r²SCAN+D3(BJ) gives a two-dimensional crystal of In$_{2}$TeSe in Cm (thickness of 2 layers) a nearest-neighbor distance averaged over all atoms of 2.711 angstrom, a thickness t measured between outermost atomic centres of 14.45 angstrom and an average layer spacing d$_{avg}$ of 8.733 angstrom.
DFT (PBEsol) predicts that a (110)-oriented WP surface in I4$_{1}$md (3.4 Å thick layer) has a nearest-neighbor distance averaged over all atoms of 2.383 angstrom, a film thickness t from the outermost nuclear positions of 2.799 angstrom and a minimum interatomic distance of 2.373 angstrom.
DFT (PBEsol) gives the (100) surface of CaC2-type LuC2 in I4/mmm (5.3 Å film) a nearest-neighbor distance averaged over all atoms of 1.658 angstrom, a film thickness t from the outermost nuclear positions of 3.722 angstrom and a minimum interatomic distance of 1.277 angstrom.
DFT (PBEsol) predicts that the (100) surface of HgTe in I-4m2 (5.9 Å film) has a nearest-neighbor distance averaged over all atoms of 2.972 angstrom, a film thickness t from the outermost nuclear positions of 3.384 angstrom and a minimum interatomic distance of 2.972 angstrom.
DFT (PBE) predicts that a (010)-oriented Ga-I surface (7.7 Å thick layer) has a nearest-neighbor distance averaged over all atoms of 2.679 angstrom, a film thickness t from the outermost nuclear positions of 5.625 angstrom and a minimum interatomic distance of 2.609 angstrom.
DFT (PBEsol) predicts that a (11$\bar{2}$0) surface slab of AlSrGe (thickness ≈ 11 Å, indices referred to the ordered cell, Cu substituted for the outermost Al) has a nearest-neighbor distance averaged over all atoms of 2.650 angstrom, a thickness t measured between outermost atomic centres of 8.859 angstrom and a distance from a substituent to the closest unsubstituted atom of the slab of 2.325 angstrom.
DFT (PBEsol) predicts that a (10$\bar{1}$0) surface slab of Nb$_{2}$C (around 8 angstroms thick, outermost niobium swapped out for vanadium) has a nearest-neighbor distance averaged over all atoms of 2.098 angstrom, a thickness t measured between outermost atomic centres of 6.291 angstrom and a distance from a substituent to the closest unsubstituted atom of the slab of 2.003 angstrom.
DFT-LDA gives a (110)-oriented SnNiCoSi surface in P4mm (4.5 Å thick layer) a nearest-neighbor distance averaged over all atoms of 2.325 angstrom, a film thickness t from the outermost nuclear positions of 3.020 angstrom and a minimum interatomic distance of 2.170 angstrom.